{"compound": "ScNb3S8", "space_group": "#164", "method": "r²SCAN", "density ρ [g cm⁻³]": 3.80, "E_hull (compound itself excluded from the hull) [meV/atom]": 56, "crystal binding energy relative to isolated atoms [eV/atom]": 5.23, "Fermi-level density of states [per eV per atom]": 0.34}